Simulation summary

Within DFT-HSE06, CoLaP₂ [P4/nmm] is found to have a calculated band gap of 0.0 eV.
ScCe₃Tl₄S₈ [R-3m] was studied in r²SCAN+rVV10, where its energy above the convex hull equals 24 meV atom⁻¹, its atomisation energy per atom equals 4.84 eV atom⁻¹, its density ρ equals 5.96 g/cm³ and its SOC-corrected formation energy equals -1.596 eV atom⁻¹.
Bi₂LiKF₈ [P-1] was studied in DFT-r2SCAN, where its electron DOS effective mass equals 0.65 m0, its conduction-band effective DOS at 300 K equals 1.3e+19 per cm³, its energy separation between the two lowest conduction bands equals 1.53 eV, its hole effective mass equals 5.4 m0, its mdh* equals 7.6 m0 and its Nv at 300 K equals 5.2e+20 per cm³.
MnZnMg₆O₈ [P4/mmm] was studied in r²SCAN+U, where its minimum Mg–O interatomic distance equals 2.06 Å, its minimum Mn–O interatomic distance equals 2.13 Å and its minimum Zn–O interatomic distance equals 2.13 Å.
Within r²SCAN+rVV10, LaSBr [P2₁/c] is found to have a minimum La–S interatomic distance of 2.84 Å and a minimum La–Br interatomic distance of 3.06 Å.
Within DFT-r2SCAN, Ir₂YLaP₂O₂ [P4mm] is found to have a ρλ figure of merit along the worst transport axis of 612 ×10⁻¹⁶ Ω m².
Al₄Pt₃Ni [R3] was studied in DFT-r2SCAN, where its C11 equals 312 GPa, its C12 equals 143 GPa, its C13 equals 135 GPa, its C33 equals 299 GPa, its C44 equals 83.1 GPa and its C14 equals 6.5 GPa.
Within r²SCAN+U+rVV10, Cu₂TlCs₂Cl₆ [C2/m] is found to have a 5p orbital population per Cs atom (occupied states) of 6.0, a band center ε_5p − EF of occupied Cs states of -7.83 eV, a 6s orbital population per Tl atom (occupied states) of 1.6, a band center ε_6s − EF of occupied Tl states of -4.46 eV, a 6p orbital population per Tl atom (occupied states) of 1.1 and a 3d orbital population per Cu atom (occupied states) of 9.8.